Simulation summary

## a-InGaZnO4 (low density, 5.53 g/cc), Ga atom (bonded to 4 O; 3.44 Å from the defect) at interstitial H (charge -1; as a hydroxyl; nearest metals In at 2.5 Å, In at 2.7 Å, Ga at 2.9 Å, In at 3.0 Å and Ga at 3.0 Å)
DFT-r2SCAN results
remark: such values missed their lab check; a learned potential made the glass; it may ionize in a larger cell; metals trap two of the electrons, and in HSE06 such forms are almost never as stable as charge +1; the sign means little, as η is near 1
⁷¹Ga quadrupolar coupling constant C_Q: 22.4 MHz
EFG asymmetry parameter η: 1